First-principles data

| Compound | Functional | Remark | Result |
|---|---|---|---|
| a-As$_{40}$Se$_{43}$Te$_{17}$ | r2SCAN+rVV10 | a learned potential made the glass; this method failed its lab check; its conductivities tend to be low | Allen-Feldman thermal conductivity (100 K) 0.123 W/(m K); Allen-Feldman thermal conductivity (150 K) 0.130 W/(m K); Allen-Feldman thermal conductivity (200 K) 0.133 W/(m K); Allen-Feldman thermal conductivity (250 K) 0.134 W/(m K); Allen-Feldman thermal conductivity (400 K) 0.135 W/(m K); Allen-Feldman thermal conductivity (500 K) 0.136 W/(m K) |
| amorphous Ge5Te75Se20 | r2SCAN+rVV10 | a learned potential made the glass; this method failed its lab check; its conductivities tend to be low | Allen-Feldman thermal conductivity (100 K) 0.130 W/(m K); Allen-Feldman thermal conductivity (150 K) 0.134 W/(m K); Allen-Feldman thermal conductivity (200 K) 0.135 W/(m K); Allen-Feldman thermal conductivity (250 K) 0.136 W/(m K); Allen-Feldman thermal conductivity (400 K) 0.137 W/(m K); Allen-Feldman thermal conductivity (500 K) 0.137 W/(m K) |
| a-O$_{0.6}$In$_{0.4}$ | r2SCAN+rVV10 | a learned potential made the glass; this method failed its lab check; its conductivities tend to be low | Allen-Feldman thermal conductivity (100 K) 0.455 W/(m K); Allen-Feldman thermal conductivity (150 K) 0.596 W/(m K); Allen-Feldman thermal conductivity (200 K) 0.693 W/(m K); Allen-Feldman thermal conductivity (250 K) 0.758 W/(m K); Allen-Feldman thermal conductivity (400 K) 0.855 W/(m K); Allen-Feldman thermal conductivity (500 K) 0.883 W/(m K) |
| a-As$_{29}$Ga$_{18}$S$_{53}$ | r2SCAN+rVV10 | a learned potential made the glass; this method failed its lab check; its conductivities tend to be low | Allen-Feldman thermal conductivity (600 K) 0.232 W/(m K) |
| a-Ti$_{0.5}$Ta$_{0.3}$Zr$_{0.2}$O$_{2.15}$ | r2SCAN+rVV10 | a learned potential made the glass; this method failed its lab check; its conductivities tend to be low | Allen-Feldman thermal conductivity (600 K) 1.08 W/(m K) |
| a-Hf$_{0.54}$Si$_{0.46}$O$_x$N$_y$ (N/(N+O) = 0.5) | r2SCAN+rVV10 | a learned potential made the glass; this method failed its lab check; its conductivities tend to be low | Allen-Feldman thermal conductivity (100 K) 0.313 W/(m K); Allen-Feldman thermal conductivity (150 K) 0.441 W/(m K); Allen-Feldman thermal conductivity (200 K) 0.545 W/(m K); Allen-Feldman thermal conductivity (250 K) 0.626 W/(m K); Allen-Feldman thermal conductivity (400 K) 0.774 W/(m K); Allen-Feldman thermal conductivity (500 K) 0.826 W/(m K) |
| a-La$_{0.39}$Si$_{0.36}$Al$_{0.25}$O$_{1.68}$ | r2SCAN+rVV10 | a learned potential made the glass; this method failed its lab check; its conductivities tend to be low | Allen-Feldman thermal conductivity (600 K) 0.808 W/(m K) |
| amorphous Si72Y21Al7 oxynitride with 50% N | r2SCAN+rVV10 | a learned potential made the glass; this method failed its lab check; its conductivities tend to be low | Allen-Feldman thermal conductivity (100 K) 0.412 W/(m K); Allen-Feldman thermal conductivity (150 K) 0.618 W/(m K); Allen-Feldman thermal conductivity (200 K) 0.772 W/(m K); Allen-Feldman thermal conductivity (250 K) 0.887 W/(m K); Allen-Feldman thermal conductivity (400 K) 1.09 W/(m K); Allen-Feldman thermal conductivity (500 K) 1.16 W/(m K) |
| a-As$_{32}$Ge$_{18}$S$_{50}$ | r2SCAN+rVV10 | a learned potential made the glass; this method failed its lab check; its conductivities tend to be low | Allen-Feldman thermal conductivity (600 K) 0.188 W/(m K) |
| a-Al$_{0.5}$Sr$_{0.32}$Ti$_{0.18}$O$_{1.43}$ | r2SCAN+rVV10 | a learned potential made the glass; this method failed its lab check; its conductivities tend to be low | Allen-Feldman thermal conductivity (600 K) 0.974 W/(m K) |
| a-Hf$_{0.71}$Al$_{0.29}$O$_{1.855}$ | r2SCAN+rVV10 | a learned potential made the glass; this method failed its lab check; its conductivities tend to be low | Allen-Feldman thermal conductivity (100 K) 0.389 W/(m K); Allen-Feldman thermal conductivity (150 K) 0.554 W/(m K); Allen-Feldman thermal conductivity (200 K) 0.685 W/(m K); Allen-Feldman thermal conductivity (250 K) 0.783 W/(m K); Allen-Feldman thermal conductivity (400 K) 0.949 W/(m K); Allen-Feldman thermal conductivity (500 K) 1.00 W/(m K) |
| amorphous Ge20Se71S9 | r2SCAN+rVV10 | a learned potential made the glass; this method failed its lab check; its conductivities tend to be low | Allen-Feldman thermal conductivity (600 K) 0.134 W/(m K) |
| a-As$_{10}$Ge$_{40}$S$_7$Te$_{43}$ | r2SCAN+rVV10 | a learned potential made the glass; this method failed its lab check; its conductivities tend to be low | Allen-Feldman thermal conductivity (600 K) 0.152 W/(m K) |
| amorphous Si5Te49Se46 | r2SCAN+rVV10 | a learned potential made the glass; this method failed its lab check; its conductivities tend to be low | Allen-Feldman thermal conductivity (600 K) 0.133 W/(m K) |
| a-Si$_{0.8}$Ge$_{0.12}$P$_{0.08}$O$_{2.04}$ | r2SCAN+rVV10 | a learned potential made the glass; the cells have voids; this method failed its lab check; its conductivities tend to be low | Allen-Feldman thermal conductivity (600 K) 0.950 W/(m K) |
| a-Si$_{0.66}$Zr$_{0.19}$Mg$_{0.15}$O$_x$N$_y$ (N/(N+O) = 0.35) | r2SCAN+rVV10 | a learned potential made the glass; this method failed its lab check; its conductivities tend to be low | Allen-Feldman thermal conductivity (100 K) 0.441 W/(m K); Allen-Feldman thermal conductivity (150 K) 0.640 W/(m K); Allen-Feldman thermal conductivity (200 K) 0.783 W/(m K); Allen-Feldman thermal conductivity (250 K) 0.888 W/(m K); Allen-Feldman thermal conductivity (400 K) 1.07 W/(m K); Allen-Feldman thermal conductivity (500 K) 1.14 W/(m K) |
| a-As$_{14}$Ge$_{12}$Si$_{26}$Te$_{48}$ | r2SCAN+rVV10 | a learned potential made the glass; this method failed its lab check; its conductivities tend to be low | Allen-Feldman thermal conductivity (100 K) 0.120 W/(m K); Allen-Feldman thermal conductivity (150 K) 0.126 W/(m K); Allen-Feldman thermal conductivity (200 K) 0.129 W/(m K); Allen-Feldman thermal conductivity (250 K) 0.130 W/(m K); Allen-Feldman thermal conductivity (400 K) 0.132 W/(m K); Allen-Feldman thermal conductivity (500 K) 0.133 W/(m K) |
| amorphous Hf56Al35Si9 oxynitride with 30% N | r2SCAN+rVV10 | a learned potential made the glass; this method failed its lab check; its conductivities tend to be low | Allen-Feldman thermal conductivity (100 K) 0.359 W/(m K); Allen-Feldman thermal conductivity (150 K) 0.515 W/(m K); Allen-Feldman thermal conductivity (200 K) 0.641 W/(m K); Allen-Feldman thermal conductivity (250 K) 0.737 W/(m K); Allen-Feldman thermal conductivity (400 K) 0.901 W/(m K); Allen-Feldman thermal conductivity (500 K) 0.954 W/(m K) |
| a-As$_{37}$S$_{39}$Se$_{24}$ | r2SCAN+rVV10 | a learned potential made the glass; this method failed its lab check; its conductivities tend to be low | Allen-Feldman thermal conductivity (100 K) 0.136 W/(m K); Allen-Feldman thermal conductivity (150 K) 0.147 W/(m K); Allen-Feldman thermal conductivity (200 K) 0.152 W/(m K); Allen-Feldman thermal conductivity (250 K) 0.155 W/(m K); Allen-Feldman thermal conductivity (400 K) 0.158 W/(m K); Allen-Feldman thermal conductivity (500 K) 0.159 W/(m K) |
| a-Hf$_{0.52}$La$_{0.37}$Al$_{0.11}$O$_{1.76}$ | r2SCAN+rVV10 | a learned potential made the glass; this method failed its lab check; its conductivities tend to be low | Allen-Feldman thermal conductivity (100 K) 0.397 W/(m K); Allen-Feldman thermal conductivity (150 K) 0.536 W/(m K); Allen-Feldman thermal conductivity (200 K) 0.638 W/(m K); Allen-Feldman thermal conductivity (250 K) 0.710 W/(m K); Allen-Feldman thermal conductivity (400 K) 0.823 W/(m K); Allen-Feldman thermal conductivity (500 K) 0.856 W/(m K) |
| a-Ge$_{44}$Se$_{11}$Te$_{45}$ | r2SCAN+rVV10 | a learned potential made the glass; this method failed its lab check; its conductivities tend to be low | Allen-Feldman thermal conductivity (100 K) 0.145 W/(m K); Allen-Feldman thermal conductivity (150 K) 0.151 W/(m K); Allen-Feldman thermal conductivity (200 K) 0.154 W/(m K); Allen-Feldman thermal conductivity (250 K) 0.155 W/(m K); Allen-Feldman thermal conductivity (400 K) 0.157 W/(m K); Allen-Feldman thermal conductivity (500 K) 0.157 W/(m K) |
| amorphous Ge7Se62Te31 | r2SCAN+rVV10 | a learned potential made the glass; this method failed its lab check; its conductivities tend to be low | Allen-Feldman thermal conductivity (600 K) 0.135 W/(m K) |
| a-La$_{0.46}$Hf$_{0.37}$Zr$_{0.17}$O$_{1.77}$ | r2SCAN+rVV10 | a learned potential made the glass; this method failed its lab check; its conductivities tend to be low | Allen-Feldman thermal conductivity (100 K) 0.414 W/(m K); Allen-Feldman thermal conductivity (150 K) 0.559 W/(m K); Allen-Feldman thermal conductivity (200 K) 0.662 W/(m K); Allen-Feldman thermal conductivity (250 K) 0.732 W/(m K); Allen-Feldman thermal conductivity (400 K) 0.838 W/(m K); Allen-Feldman thermal conductivity (500 K) 0.869 W/(m K) |
| amorphous Al80B20 oxide | r2SCAN+rVV10 | a learned potential made the glass; this method failed its lab check; its conductivities tend to be low | Allen-Feldman thermal conductivity (100 K) 0.524 W/(m K); Allen-Feldman thermal conductivity (150 K) 0.826 W/(m K); Allen-Feldman thermal conductivity (200 K) 1.06 W/(m K); Allen-Feldman thermal conductivity (250 K) 1.24 W/(m K); Allen-Feldman thermal conductivity (400 K) 1.53 W/(m K); Allen-Feldman thermal conductivity (500 K) 1.63 W/(m K) |
| a-Si$_{0.91}$Sr$_{0.09}$O$_{1.91}$ | r2SCAN+rVV10 | a learned potential made the glass; this method failed its lab check; its conductivities tend to be low | Allen-Feldman thermal conductivity (600 K) 1.03 W/(m K) |
| a-In$_{0.36}$Sn$_{0.34}$Si$_{0.3}$O$_{1.82}$ | r2SCAN+rVV10 | a learned potential made the glass; this method failed its lab check; its conductivities tend to be low | Allen-Feldman thermal conductivity (100 K) 0.374 W/(m K); Allen-Feldman thermal conductivity (150 K) 0.485 W/(m K); Allen-Feldman thermal conductivity (200 K) 0.559 W/(m K); Allen-Feldman thermal conductivity (250 K) 0.611 W/(m K); Allen-Feldman thermal conductivity (400 K) 0.693 W/(m K); Allen-Feldman thermal conductivity (500 K) 0.720 W/(m K) |
| a-Si$_{0.75}$Al$_{0.25}$O$_x$N$_y$ (N/(N+O) = 0.2) | r2SCAN+rVV10 | a learned potential made the glass; this method failed its lab check; its conductivities tend to be low | Allen-Feldman thermal conductivity (100 K) 0.421 W/(m K); Allen-Feldman thermal conductivity (150 K) 0.619 W/(m K); Allen-Feldman thermal conductivity (200 K) 0.763 W/(m K); Allen-Feldman thermal conductivity (250 K) 0.870 W/(m K); Allen-Feldman thermal conductivity (400 K) 1.06 W/(m K); Allen-Feldman thermal conductivity (500 K) 1.13 W/(m K) |
| a-Hf$_{0.6}$Zr$_{0.33}$Sr$_{0.07}$O$_{1.93}$ | r2SCAN+rVV10 | a learned potential made the glass; this method failed its lab check; its conductivities tend to be low | Allen-Feldman thermal conductivity (100 K) 0.409 W/(m K); Allen-Feldman thermal conductivity (150 K) 0.574 W/(m K); Allen-Feldman thermal conductivity (200 K) 0.696 W/(m K); Allen-Feldman thermal conductivity (250 K) 0.784 W/(m K); Allen-Feldman thermal conductivity (400 K) 0.923 W/(m K); Allen-Feldman thermal conductivity (500 K) 0.966 W/(m K) |
| a-Zn$_{0.65}$In$_{0.3}$Ga$_{0.05}$O$_{1.175}$ | r2SCAN+rVV10 | a learned potential made the glass; this method failed its lab check; its conductivities tend to be low | Allen-Feldman thermal conductivity (100 K) 0.467 W/(m K); Allen-Feldman thermal conductivity (150 K) 0.596 W/(m K); Allen-Feldman thermal conductivity (200 K) 0.681 W/(m K); Allen-Feldman thermal conductivity (250 K) 0.739 W/(m K); Allen-Feldman thermal conductivity (400 K) 0.824 W/(m K); Allen-Feldman thermal conductivity (500 K) 0.848 W/(m K) |
| a-Si$_{0.75}$P$_{0.11}$Mg$_{0.08}$K$_{0.06}$O$_{1.885}$ | r2SCAN+rVV10 | a learned potential made the glass; this method failed its lab check; its conductivities tend to be low | Allen-Feldman thermal conductivity (100 K) 0.417 W/(m K); Allen-Feldman thermal conductivity (150 K) 0.574 W/(m K); Allen-Feldman thermal conductivity (200 K) 0.684 W/(m K); Allen-Feldman thermal conductivity (250 K) 0.764 W/(m K); Allen-Feldman thermal conductivity (400 K) 0.908 W/(m K); Allen-Feldman thermal conductivity (500 K) 0.960 W/(m K) |
| a-Si$_{0.6}$Al$_{0.32}$Zr$_{0.08}$O$_x$N$_y$ (N/(N+O) = 0.51) | r2SCAN+rVV10 | a learned potential made the glass; this method failed its lab check; its conductivities tend to be low | Allen-Feldman thermal conductivity (100 K) 0.460 W/(m K); Allen-Feldman thermal conductivity (150 K) 0.719 W/(m K); Allen-Feldman thermal conductivity (200 K) 0.916 W/(m K); Allen-Feldman thermal conductivity (250 K) 1.06 W/(m K); Allen-Feldman thermal conductivity (400 K) 1.32 W/(m K); Allen-Feldman thermal conductivity (500 K) 1.41 W/(m K) |
| a-La$_{0.69}$Hf$_{0.26}$Zr$_{0.05}$O$_{1.655}$ | r2SCAN+rVV10 | a learned potential made the glass; this method failed its lab check; its conductivities tend to be low | Allen-Feldman thermal conductivity (600 K) 0.822 W/(m K) |